wurtzite LiBr | derived from the RPA on a second structure type (on r²SCAN's orbitals) | absolute RPA energy difference from the rock-salt form 3 meV per atom